crystal, space group, system, functional, remark, result
scheelite-type NaReO4, -, "N_O, dopant: N, 12.5%", LDA, -, net spin moment of the cell 1 μB; largest spin moment on one atom 0.670 μB
Ga5Al2P2As5, Cm, "neutral V_As (site 4 of 5), simulation box of 42 atoms", PBE, doubtful, net spin moment of the cell 0.333 μB; largest spin moment on one atom 0.042 μB
Pb2HfTiO6, P4mm, "Ga_Pb, substitution level 1/6", PBE, -, net spin moment of the cell 1 μB
SnSi5Ge6, P3m1, "neutral V_Ge (site 1 of 6), simulation box of 36 atoms", PBE, doubtful, net spin moment of the cell 0.466 μB; largest spin moment on one atom 0.194 μB
K2Be2AsP, P-6m2, "neutral Be_As, simulation box of 24 atoms", PBEsol, "doubtful: the moment doesn't fit the electron count, so bands are partly filled on this k-mesh", net spin moment of the cell 0.785 μB; largest spin moment on one atom 0.064 μB
Cd3SSe2, Cm, "neutral V_Cd (site 4 of 6), simulation box of 36 atoms", PBE0, doubtful, net spin moment of the cell 2 μB
Co3O4, I4_1/amd, "Ni_Co (6-fold site), substitution level 1/12", PBEsol, doubtful: a reported test of magnetic order or of stability may not show what is said of it, net spin moment of the cell 10.99 μB
MgZnGa4O8, F-43m, "neutral V_Ga, simulation box of 28 atoms", PBEsol, -, net spin moment of the cell 3.001 μB; largest spin moment on one atom 0.393 μB
chalcopyrite MgSiN2, -, "neutral N_i, simulation box of 32 atoms", LDA, -, net spin moment of the cell 1 μB; largest spin moment on one atom 0.283 μB
NiPS3, C2/m, "neutral V_S (site 2 of 2), simulation box of 30 atoms", rVV10, -, net spin moment of the cell 0.000 μB; largest spin moment on one atom 1.165 μB
In4TeSe2S, P3m1, "Br_Se (site 2 of 2), substitution level 1/8", PBE+D3(BJ), doubtful, net spin moment of the cell 0.110 μB; largest spin moment on one atom 0.007 μB
Ge3Si3N8, Pm, "neutral V_N (site 5 of 8), simulation box of 28 atoms", HSE06, doubtful, net spin moment of the cell 0.012 μB; largest spin moment on one atom 0.001 μB
Al4C3, C2/m, "neutral V_C (6-fold site), (11-20)-oriented, in-plane biaxial strain of +1.2%, supercell size 28 atoms", PBE, doubtful, net spin moment of the cell 0.001 μB
YAlO3, R32, "Ti_Y, dopant: Ti, 25%", r2SCAN, -, net spin moment of the cell 0.999 μB; largest spin moment on one atom 0.806 μB
willemite-II Si3N4, -, "neutral V_N, simulation box of 28 atoms", r²SCAN+D3(BJ), -, net spin moment of the cell 1 μB; largest spin moment on one atom 0.103 μB
CaS, F-43m, "P_S, substitution level 1/16", WC, -, net spin moment of the cell 1 μB; largest spin moment on one atom 0.261 μB